Cr3(PO4)2 [P21/c], at 300 K | r²SCAN+U | frequency below which phonons contribute 50% of κ_L in 100 nm grains: 85 1/cm | frequency below which phonons contribute 90% of κ_L in 100 nm grains: 213 1/cm
AgCuSc2O4 [P-6m2], at 600 K | r2SCAN meta-GGA | frequency below which phonons contribute 50% of κ_L in 100 nm grains: 134 1/cm | frequency below which phonons contribute 90% of κ_L in 100 nm grains: 328 1/cm
N11 P6 Rb3 [P4₁32], at T = 300 K | r2SCAN meta-GGA | frequency below which phonons contribute 50% of κ_L in 100 nm grains: 169 1/cm | frequency below which phonons contribute 90% of κ_L in 100 nm grains: 556 1/cm
Ag2 In2 S3 Se1 [C2], at T = 300 K | r²SCAN+rVV10 | frequency below which phonons contribute 50% of κ_L in 100 nm grains: 38 1/cm | frequency below which phonons contribute 90% of κ_L in 100 nm grains: 95 1/cm
Er2O2(CN2) [P-3m1], at 600 K | r2SCAN meta-GGA | frequency below which phonons contribute 50% of κ_L in 100 nm grains: 88 1/cm | frequency below which phonons contribute 90% of κ_L in 100 nm grains: 193 1/cm
B1 Cl2 Cs1 O3 Zn2 [R32], at T = 300 K | r2SCAN meta-GGA | frequency below which phonons contribute 50% of κ_L in 100 nm grains: 53 1/cm | frequency below which phonons contribute 90% of κ_L in 100 nm grains: 186 1/cm
Ga4SiO8 [C2/m], at 600 K | r2SCAN meta-GGA | frequency below which phonons contribute 50% of κ_L in 100 nm grains: 110 1/cm | frequency below which phonons contribute 90% of κ_L in 100 nm grains: 285 1/cm
GeAsP [C2], at 300 K | r²SCAN+rVV10 | frequency below which phonons contribute 50% of κ_L in 100 nm grains: 55 1/cm | frequency below which phonons contribute 90% of κ_L in 100 nm grains: 119 1/cm
Cu11V6O26 [P-1], at 300 K | r2SCAN meta-GGA | frequency below which phonons contribute 50% of κ_L in 100 nm grains: 55 1/cm | frequency below which phonons contribute 90% of κ_L in 100 nm grains: 209 1/cm
O6 Rh1 Ru1 Sr2 [R3̄], at T = 300 K | r2SCAN meta-GGA | frequency below which phonons contribute 50% of κ_L in 100 nm grains: 127 1/cm | frequency below which phonons contribute 90% of κ_L in 100 nm grains: 562 1/cm
GaTaO4 [C2/m], at 600 K | r2SCAN meta-GGA | frequency below which phonons contribute 50% of κ_L in 100 nm grains: 75 1/cm | frequency below which phonons contribute 90% of κ_L in 100 nm grains: 358 1/cm
Cu1 Mg1 O2 [I4₁/amd], at T = 600 K | r2SCAN meta-GGA | frequency below which phonons contribute 50% of κ_L in 100 nm grains: 118 1/cm | frequency below which phonons contribute 90% of κ_L in 100 nm grains: 370 1/cm
Mn1 O8 P2 Zn2 [P2₁/c], at T = 300 K | r²SCAN+U | frequency below which phonons contribute 50% of κ_L in 100 nm grains: 59 1/cm | frequency below which phonons contribute 90% of κ_L in 100 nm grains: 190 1/cm
Ag1 Cr1 S4 Zr1 [Imma], at T = 300 K | r2SCAN meta-GGA | frequency below which phonons contribute 50% of κ_L in 100 nm grains: 51 1/cm | frequency below which phonons contribute 90% of κ_L in 100 nm grains: 189 1/cm
Cs1 O12 Se2 V3 [P6₃], at T = 300 K | r2SCAN meta-GGA | frequency below which phonons contribute 50% of κ_L in 100 nm grains: 46 1/cm | frequency below which phonons contribute 90% of κ_L in 100 nm grains: 250 1/cm
Na2LiIrO4 [P2/m], at 300 K | r2SCAN meta-GGA | frequency below which phonons contribute 50% of κ_L in 100 nm grains: 112 1/cm | frequency below which phonons contribute 90% of κ_L in 100 nm grains: 415 1/cm